Computed values

Calculations on HgCu2GeSe2S2 (C2) (at 300 K) with r2SCAN meta-GGA yield a lattice thermal conductivity along the a axis within a single 100 nm grain of 0.81 W/m-K, a phonon thermal conductivity in the b direction inside one 100 nm grain of 0.90 W/m-K and a κ_L ∥ c (within one 100 nm grain) of 0.98 W/m-K.
With r2SCAN meta-GGA, we obtain for LaMoN3 (R3c) (at 600 K) a lattice thermal conductivity along the a axis within a single 100 nm grain of 2.8 W/m-K, a phonon thermal conductivity in the b direction inside one 100 nm grain of 2.8 W/m-K and a κ_L ∥ c (within one 100 nm grain) of 2.3 W/m-K.
With r2SCAN meta-GGA, we obtain for ScAlCO (P63mc) (at 300 K) a lattice thermal conductivity along the a axis within a single 100 nm grain of 17 W/m-K, a phonon thermal conductivity in the b direction inside one 100 nm grain of 17 W/m-K and a κ_L ∥ c (within one 100 nm grain) of 12 W/m-K.
With r2SCAN meta-GGA, we obtain for Tb3GaO6 (Cmc21) (at 300 K) a lattice thermal conductivity along the a axis within a single 100 nm grain of 3.2 W/m-K, a phonon thermal conductivity in the b direction inside one 100 nm grain of 2.9 W/m-K and a κ_L ∥ c (within one 100 nm grain) of 4.3 W/m-K.
With r2SCAN meta-GGA, we obtain for Y3ScS6 (yttrium scandium sulfide) (P21/m) (at 300 K) a lattice thermal conductivity along the a axis within a single 100 nm grain of 2.0 W/m-K, a phonon thermal conductivity in the b direction inside one 100 nm grain of 3.5 W/m-K and a κ_L ∥ c (within one 100 nm grain) of 1.9 W/m-K.
Calculations on CrPS4 (P-1) (at 300 K) with r2SCAN+rVV10 yield a lattice thermal conductivity along the a axis within a single 100 nm grain of 12 W/m-K, a phonon thermal conductivity in the b direction inside one 100 nm grain of 0.98 W/m-K and a κ_L ∥ c (within one 100 nm grain) of 1.3 W/m-K.
Calculations on SrBiO2Cl (Cmcm) (at 300 K) with r2SCAN meta-GGA yield a lattice thermal conductivity along the a axis within a single 100 nm grain of 2.7 W/m-K, a phonon thermal conductivity in the b direction inside one 100 nm grain of 0.76 W/m-K and a κ_L ∥ c (within one 100 nm grain) of 4.4 W/m-K.
Calculations on MnNb4O12 (manganese niobium oxide) (P1) (at 300 K) with r2SCAN+U yield a lattice thermal conductivity along the a axis within a single 100 nm grain of 3.5 W/m-K, a phonon thermal conductivity in the b direction inside one 100 nm grain of 3.5 W/m-K and a κ_L ∥ c (within one 100 nm grain) of 2.7 W/m-K.
With r2SCAN+rVV10, we obtain for Ba3Se2S (P-3m1) (at 300 K) a lattice thermal conductivity along the a axis within a single 100 nm grain of 3.8 W/m-K, a phonon thermal conductivity in the b direction inside one 100 nm grain of 3.8 W/m-K and a κ_L ∥ c (within one 100 nm grain) of 3.5 W/m-K.
With r2SCAN+rVV10, we obtain for BaGa2Te4 (Cccm) (at 300 K) a lattice thermal conductivity along the a axis within a single 100 nm grain of 1.9 W/m-K, a phonon thermal conductivity in the b direction inside one 100 nm grain of 1.1 W/m-K and a κ_L ∥ c (within one 100 nm grain) of 0.82 W/m-K.
Calculations on CaCd2Sb2 (calcium cadmium antimonide) (P-3m1) (at 300 K) with r2SCAN+rVV10 yield a lattice thermal conductivity along the a axis within a single 100 nm grain of 1.6 W/m-K, a phonon thermal conductivity in the b direction inside one 100 nm grain of 1.6 W/m-K and a κ_L ∥ c (within one 100 nm grain) of 1.1 W/m-K.
With r2SCAN+U, we obtain for Co3Cr4P6O24 (P-1) (at 600 K) a lattice thermal conductivity along the a axis within a single 100 nm grain of 2.9 W/m-K, a phonon thermal conductivity in the b direction inside one 100 nm grain of 2.5 W/m-K and a κ_L ∥ c (within one 100 nm grain) of 2.6 W/m-K.